Calculated properties

Ga-doped rocksalt AlN with 16.7% of the cation sites substituted, unstressed, disorder represented by a single Al₄₀Ga₈N₄₈ quasirandom cell by DFT (PBEsol) (remark: the same calculation in r2SCAN+rVV10 missed its lab check) => energy relative to the wurtzite-type (B4) structure 341.8 meV per formula unit
zinc blende AlN with B on 12.5% of the cation sites and Y on 12.5% of the cation sites, stress-free, one quasi-random Al36B6Y6N48 cell by HSE06 on r²SCAN+rVV10 geometries (remark: not checked against measurements) => energy relative to the wurtzite-type (B4) structure 55.1 meV per formula unit
zinc blende GaN with Mg on 16.7% of the cation sites and Ti on 16.7% of the cation sites, stress-free, one quasi-random Ga32Mg8Ti8N48 cell by HSE06 on r²SCAN+rVV10 geometries (remark: not checked against measurements) => energy relative to the wurtzite-type (B4) structure 20.4 meV per formula unit
layered hexagonal AlN alloyed with B and Lu (8.33% and 8.33% of the cation sublattice, respectively), flat layers imposed, unstressed, disorder represented by a single Al₄₀B₄Lu₄N₄₈ quasirandom cell by DFT-LDA (remark: not checked against measurements) => energy relative to the wurtzite-type (B4) structure 230.4 meV per formula unit
B-doped rocksalt Al₀.₆₇Sc₀.₃₃N with 12.5% of the cation sites substituted, unstressed, disorder represented by a single Al₂₆Sc₁₆B₆N₄₈ quasirandom cell by r²SCAN+rVV10 (remark: this method missed its lab check) => energy relative to the wurtzite-type (B4) structure 133.4 meV per formula unit
rock salt GaN with Zn on 16.7% of the cation sites and Zr on 16.7% of the cation sites, stress-free, one quasi-random Ga32Zn8Zr8N48 cell by DFT-LDA (remark: the same calculation in r2SCAN+rVV10 missed its lab check) => energy relative to the wurtzite-type (B4) structure 504.5 meV per formula unit
rock salt GaN with Mg on 12.5% of the cation sites and Si on 12.5% of the cation sites, stress-free, one quasi-random Ga36Mg6Si6N48 cell by DFT (PBEsol) (remark: the same calculation in r2SCAN+rVV10 missed its lab check) => energy relative to the wurtzite-type (B4) structure 664.2 meV per formula unit
Gd-doped rocksalt Al₀.₇₅Sc₀.₂₅N with 12.5% of the cation sites substituted, unstressed, disorder represented by a single Al₃₀Sc₁₂Gd₆N₄₈ quasirandom cell by r²SCAN+rVV10 (remark: this method missed its lab check) => energy relative to the wurtzite-type (B4) structure 212.0 meV per formula unit
zb-GaN:In with In on 41.7% of cation sites, unstressed, disorder represented by a single Ga₂₈In₂₀N₄₈ quasirandom cell by DFT (PBEsol) (remark: not checked against measurements) => energy relative to the wurtzite-type (B4) structure 5.3 meV per formula unit
rock-salt GaN co-doped with 25 at.% Mg and 12.5 at.% Ta (cation basis), unstressed, disorder represented by a single Ga₃₀Mg₁₂Ta₆N₄₈ quasirandom cell by r²SCAN+rVV10 (remark: this method missed its lab check) => energy relative to the wurtzite-type (B4) structure 372.5 meV per formula unit
Sc-doped layered hexagonal AlN (8.33% of cation sites, layers held flat), unstressed, disorder represented by a single Al₄₄Sc₄N₄₈ quasirandom cell by DFT (PBEsol) (remark: not checked against measurements) => energy relative to the wurtzite-type (B4) structure 138.6 meV per formula unit
layered hexagonal (held flat) AlN with Er on 33.3% of the cation sites, stress-free, one quasi-random Al32Er16N48 cell by HSE06 on r²SCAN+rVV10 geometries (remark: not checked against measurements) => energy relative to the wurtzite-type (B4) structure 200.8 meV per formula unit
zb-AlN:B with B on 16.7% of cation sites, unstressed, disorder represented by a single Al₄₀B₈N₄₈ quasirandom cell by DFT (PBEsol) (remark: not checked against measurements) => energy relative to the wurtzite-type (B4) structure 38.6 meV per formula unit
Y-doped layered hexagonal Al₀.₆₇Sc₀.₃₃N (12.5% of cation sites, layers held flat), unstressed, disorder represented by a single Al₂₆Sc₁₆Y₆N₄₈ quasirandom cell by HSE06 on r²SCAN+rVV10 geometries (remark: not checked against measurements) => energy relative to the wurtzite-type (B4) structure 89.8 meV per formula unit
layered h-AlN (constrained flat) with 12.5 cat.% Zn and charge-compensating nitrogen vacancies (4.17% of N sites), unstressed, disorder represented by a single Al₄₂Zn₆N₄₆ quasirandom cell by HSE06 on r²SCAN+rVV10 geometries (remark: not checked against measurements) => energy relative to the wurtzite-type (B4) structure 200.7 meV per formula unit
zinc blende ZnO with Mg on 33.3% of the cation sites, stress-free, one quasi-random Zn32Mg16O48 cell by HSE06 on r²SCAN+rVV10 geometries (remark: not checked against measurements) => energy relative to the wurtzite-type (B4) structure 33.6 meV per formula unit